DFT results

[DFT-HSE06] monoclinic InGaZnO4 (space group No. 10), complex of zinc on the gallium site and substitutional silicon on the gallium site, Ga and Zn ordered in rows, charge +1, spin 1/2, about C1 symmetry, nucleus: Zn with 4 O at 1.94 to 1.99 Å, 2.5 Å from the atom with the most spin: ⁶⁷Zn electric quadrupole coupling e²qQ/h = -7.06 MHz, ηQ = 0.81, Voronoi atomic spin population ρ = 0.010 electrons, s-orbital spin population in the atom's PAW sphere = -0.005 electrons, p-orbital spin population in the atom's PAW sphere = -0.006 electrons, integrated d spin density inside the atomic PAW sphere = 0.022 electrons
[DD-PBE0 on HSE06 geometries] ZnO, substitutional iron on the zinc site, charge +1, spin 5/2, about C3v symmetry, nucleus: Zn with 4 O at 1.95 to 2.03 Å, 3.26 Å from the atom with the most spin, mean of 9 alike: ⁶⁷Zn electric quadrupole coupling e²qQ/h = 11.1 MHz, Voronoi atomic spin population ρ = 0.005 electrons